Calculations on rock-salt titanium mononitride (space group Fm$\bar{3}$m, cubic) with r2SCAN meta-GGA yield an energy given off on taking up solid Ni of 0.00 eV per Ni atom and a mass that the first step takes up as Ni of 0.0 %.
With r2SCAN meta-GGA, we obtain for ordered TiGe$_{0.125}$Si$_{0.875}$ (space group P$\bar{1}$, triclinic) an energy given off on taking up solid Ni of 1.03 eV per Ni atom and a mass that the first step takes up as Ni of 63.0 %.